DFT-PBEsol run on Al3PAs2 [Imm2] finished: lowest zone-centre optic mode frequency (negative when imaginary) = 92.04 cm⁻¹, direction-averaged optical dielectric constant = 9.123, zero-frequency electronic refractive index (directional average) = 3.021
DFT-PBEsol run on Sr2CaO3 [P-3m1], +2.4% biaxial strain in the (0001) plane finished: lowest zone-centre optic mode frequency (negative when imaginary) = 95.97 cm⁻¹